Simulation summary

formula & symmetry & system & method & remark & result \\
\hline
N$_{4}$Si$_{3}$ & - & (0001)-oriented film, thickness ≈ 7 Å, P substituted for the outermost N & LDA & - & CBM depth below vacuum 4.51 eV \\
Cu-Zn compound Cu$_{3}$Zn & #166 & - & LDA & - & DOS near E$_{F}$ (about ±0.2 eV) 0.272 states/eV per atom; avg. Fermi velocity v$_{F}$ 10.52 10⁵ m/s \\
As$_{2}$FeLi$_{2}$MnO$_{8}$ & #26 & - & HSE06 & not the ground state; doubtful: it includes the strain energy of another functional's geometry & mixing enthalpy with respect to Pnma LiMnAsO$_{4}$ and Pnma LiFeAsO$_{4}$ 0.817 meV/atom \\
orthorhombic Pb6 S1 Se1 Te4 & No. 65 & - & GFN1-xTB (tight binding) & - & polycrystalline shear modulus in the Voigt-Reuss-Hill approximation 46.53 GPa; Hill-averaged Young's modulus 120.4 GPa; maximum zone-centre phonon frequency ω$_{max}$ of the modelled cell 255.9 1/cm; Poisson's ratio (Hill) 0.294; polycrystalline P-wave velocity 4.174 km s⁻¹; polycrystalline transverse sound velocity 2.256 km s⁻¹ \\
Li2AuNiO4 & I-4m2 & (100) surface, 6.5 Å film & PW91 & - & workfunction 4.81 eV \\
Ni2Cu3Al5 & Cm & - & PBEsol & - & DOS near E$_{F}$ (about ±0.2 eV) 0.288 states/eV per atom \\
WMo5 & P2/m & (100) surface, 8.1 Å film & LDA & - & DOS near E$_{F}$ (about ±0.2 eV) 0.760 states/eV per atom \\
Mn-Co-Pt-Ni compound Mn$_{2}$CoPtNi$_{12}$ & #139 & - & PBE & - & average volume per atom 11.5 Å3/atom \\